{"compound": "a-SiO₂ (4.1 OH/nm²)", "system": "tetrakis(dimethylamido)hafnium adsorbed on a full inhibitor layer of 1,3-dimethylimidazol-2-ylidene (bound by IMe + H* → C5H9N2*; 0.7 per nm²), 1.45 nm² supercell, gas pressure 10 Pa", "method": "transition-state theory on ωB97M-V//r2SCAN+rVV10", "remark": "not checked against measurements; one patch of a glass that a learned potential made; the slab has a lower form; with estimated vibrations", "log10 of the equilibrium fractional coverage by the intact molecule at 250 °C, ignoring reactions": -5.2}